Crystal, Symmetry, Case, Method, Remark, Lowest zone-centre optic mode frequency (negative when imaginary) [cm^-1]
C22F14, C2/m, at 2 GPa, r²SCAN+D3(BJ), -, 32.65
MgCdCo2O4, Cmmm, -, PET-OMat-S (machine-learned potential), -, 106.7
Ca2Ir4LiSi3, P-4m2, -, PBEsol, -, 62.19
Ba2AuS2Br, R-3m, -, PBEsol, -, 27.36
AgAsCu2O3S, Cm, -, MACE-MPA-0 (machine-learned potential), -, 31.20
CaPb3, Pm-3m, "-3% biaxial strain in the (001) plane, other dimensions held", PET-OMat-S (machine-learned potential), -, 27.03
AlGaHf6N2, Amm2, -, SevenNet-0 (machine-learned potential), -, 53.38
Ir2Pb5, C2/c, -, PBEsol, -, 34.15
BaCaO6ScTi, F-43m, -, HSE06, -, -112.7
P4SSc5, I4/mmm, -, PET-OMat-S (machine-learned potential), -, 84.06
Ga2SSe, R3m, -, PBEsol+D3, -, 64.99
Au2BiSr2, Cmmm, -, PBEsol, -, 47.11
Ba3SiSe, Imma, -, SG4, -, -29.03
CdRb2SiTe4, I-42m, -, PET-OMAD-S (machine-learned potential), -, 36.14
CsBiH, C2/m, -, PET-MAD-S 1.6 (machine-learned potential), -, 29.77
FeMn2Si2, Immm, -, SevenNet-0 (machine-learned potential), doubtful: it relaxed to a cell whose proportions differ from the given one's by over 8%, 65.51